DFT results

[DFT-HSE06] wurtzite aluminium nitride, Be_Al–Li_Al complex, charge -1, spin 1, about C1 symmetry, nucleus: Al with 4 N at 1.87 to 1.91 Å, 4.58 Å from the atom with the most spin (remark: the isotropic part lacks core polarization): a_iso(²⁷Al) = -13.0 MHz, axial part b of the aluminum-27 hyperfine interaction (A∥ = A_iso + 2b) = 0.49 MHz